Task: estimate the r²SCAN with a full core hole result for the O atom (of those within 4 Å) whose 1s level changes most at an O vacancy (charge 0) in amorphous InGaZnO4 cooled from the melt at 3 K/ps (remark: such values missed their lab check; a learned potential made the glass; some sites include a lasting rearrangement of the glass).
Answer: ΔE_onset at the O K absorption edge (same atom, with defect minus without), mean over 16 sites -0.34 eV, edge-onset shift ΔE in the O K-edge absorption spectrum versus the same atom in the defect-free host, lowest of 16 sites -0.85 eV, shift in the O K-edge onset energy relative to the same atom in the defect-free structure, highest value among 16 sites 0.20 eV, 1σ dispersion of the change in onset position of the oxygen K absorption edge over 16 sites 0.29 eV, E_onset(defect) − E_onset(defect-free) for the O K edge of the same atom, averaged over the 3 sites bound to 2 Ga and 2 Zn -0.19 eV and shift of the onset of the O K-edge absorption (relative to the same atom without the defect, mean over the 5 sites where it's bonded to 1 In, 1 Ga and 1 Zn) -0.46 eV